Simulation summary

| Formula | Symmetry | Theory | Mean K–neighbor distance (13 nearest neighbors) [angstrom] | Mean Rb–neighbor distance (13 nearest neighbors) [angstrom] |
|---|---|---|---|---|
| RbKNa2MgZn3P4 | Cm | r2SCAN | 3.597 | 3.613 |